At the r²SCAN level, ScSi on Si(001), with segregated W shows an areal energy density of the interface of 1.11 J m-2.

At the r²SCAN level, TaPd2 on AlGaN2(10-10) shows an areal energy density of the interface of 1.58 J m-2.

At the r²SCAN level, an Al/ZnS (001) stack shows an areal energy density of the interface of 0.22 J m-2.

According to r²SCAN, an AuSb2/3C-SiC (001) stack has an areal energy density of the interface of 1.34 J m-2.

At the r²SCAN level, a RuZn3/AlN (0001) stack shows an areal energy density of the interface of 1.68 J m-2.

According to r²SCAN, a Hf2Ga3/β-Ga2O3 (100) stack has an areal energy density of the interface of -0.26 J m-2.

At the r²SCAN level, ScZn12 on 4H-SiC(0001) shows an areal energy density of the interface of 1.64 J m-2.

According to r²SCAN, a Nb3Os/ZnO (10-10) stack has an areal energy density of the interface of 0.23 J m-2.

According to r²SCAN, a Rh2Si/6H-SiC (000-1) stack has an areal energy density of the interface of 1.37 J m-2.

At the r²SCAN level, a Cr3Si/diamond (110) stack shows an areal energy density of the interface of 4.26 J m-2.

At the r²SCAN level, a Sr/SiGe (110) stack shows an areal energy density of the interface of -0.83 J m-2.

At the r²SCAN level, an α-FeSi2/Si (001) stack, with Pt segregation shows an areal energy density of the interface of 0.87 J m-2.

At the r²SCAN level, a TiSb/4H-SiC (0001) stack shows an areal energy density of the interface of 1.51 J m-2.

At the r²SCAN level, a Pd3Pb/SiGe (001) stack shows an areal energy density of the interface of -0.20 J m-2.

At the r²SCAN level, a Mo/F-terminated diamond (001) stack shows an areal energy density of the interface of -0.80 J m-2.

According to r²SCAN, a Zr3Au/AlAs (001) stack has an areal energy density of the interface of 0.11 J m-2.

According to r²SCAN, an α-FeSi2/AlGaN2 (0001) stack has an areal energy density of the interface of 1.11 J m-2.

According to r²SCAN, a PdCu/diamond (111) stack has an areal energy density of the interface of 4.07 J m-2.

According to r²SCAN, La3Sn7 on Ge(111) has an areal energy density of the interface of 0.04 J m-2.

According to r²SCAN, a NiAl/AlGaAs2 (110) stack has an areal energy density of the interface of 1.35 J m-2.

At the r²SCAN level, a RhSn/InP (001) stack shows an areal energy density of the interface of 0.74 J m-2.

At the r²SCAN level, a MgB2/6H-SiC (0001) stack shows an areal energy density of the interface of 0.98 J m-2.

At the r²SCAN level, an Y3Si5/Si (001) stack, with Ge segregation shows an areal energy density of the interface of 1.05 J m-2.

At the r²SCAN level, a RhPb/H-terminated diamond (110) stack shows an areal energy density of the interface of -0.14 J m-2.